Computed values

| compound | symmetry | case | method | remark | result |
|---|---|---|---|---|---|
| wurtzite zinc monoxide | P6$_{3}$mc, #186 | (H$_\text{i}$–Sn$_\text{Zn}$) defect complex, net spin 0 μB at charge +3 and 1 μB at charge +2, in a metastable form at charge +3 | HSE06 + one-dimensional multiphonon theory | one charge is never the lowest (negative U); the pair isn't bound at some charges; one vibration describes it poorly; the repulsion is overstated; such values missed their lab check badly, and real capture can be far faster | hole trapping cross-section at room temperature, direct multiphonon mechanism, trap charge +2 before capture 4.3e-23 cm²; hole trapping cross-section at 450 K, direct multiphonon mechanism, trap charge +2 before capture 7e-22 cm²; nonradiative hole capture coefficient at room temperature, direct multiphonon emission, for a centre initially in charge state +2 3.9e-16 cm³/s; E$_{a}$(σ$_{p}$) near 300 K, q = +2 before capture 0.20 eV |
| (Sr, W)-codoped t-HfO$_{2}$ (P42/nmc) with dopants on 3.12% and 3.12% of cation sites, respectively | - | stress-free, one quasi-random Hf30SrWO64 cell | r2SCAN+rVV10 | not checked against measurements; the tetragonal cell is distorted, and is tetragonal only on average | arithmetic mean of the Voigt and Reuss bulk moduli 186 GPa; modulus of rigidity (Hill average) 64 GPa |
| galena (lead monosulfide) | - | Na$_\text{Pb}$ | r2SCAN+rVV10 | - | nearest-neighbor Na-S distance (charge state -1) 2.95 angstrom; sodium displacement from the lattice site in the -1 charge state 0.00 angstrom |
| amorphous In-Zn-O with In:Zn = 1:5 | - | O atom (bonded to 1 In and 3 Zn at 1.96 to 2.12 Å), defect-free, quenched sample 5 | DFT (r2SCAN) | such values missed their lab check; a learned potential made the glass | ¹⁷O quadrupolar coupling constant C_Q 1.96 MHz; electric-field-gradient (EFG) asymmetry η 0.87 |